{"formula": "surface-hydroxylated bixbyite-structured In2O3(111) bearing 3.4 bridge-bonded OH per nm²", "case": "In atom (in C2H6InO3; bonded to 2 C, and to 2 O of the surface) of the adsorbed product of the step O-InMe2* + O3 → O-InMe(CH2-OOOH)* (earlier: InMe3 binds at O-H and loses Me as CH4), surface coverage 0.56 nm⁻²", "xc": "r²SCAN ΔSCF on r²SCAN+rVV10 geometries", "remark": "not checked against measurements; the product may have lower forms", "In 3d5/2 binding energy shift relative to In bonded to 3 C in gas-phase trimethylindium [eV]": -1.26, "ΔBE_initial(In 3d5/2) vs. In bonded to 3 C in gaseous InMe3 [eV]": -0.07, "final-state effect on the In 3d5/2 core-level binding-energy shift relative to In bonded to 3 C in gas-phase In(CH3)3 [eV]": -1.19}
{"formula": "clean InAs(110)", "case": "surface In atom (bonded to 3 As, and to S of the adsorbate; 0.2 Å below the adsorbate-free surface's top heavy atom) beside the adsorbed product of the step H2S → SH* + H* (H2S dissociates at a bond to H), surface coverage 0.64 nm⁻²", "xc": "PBEsol ΔSCF on r²SCAN+rVV10 geometries", "remark": "its lab check passed, but had no case like this; the product may have lower forms", "XPS chemical shift of In 3d5/2 from the substrate component [eV]": -0.03}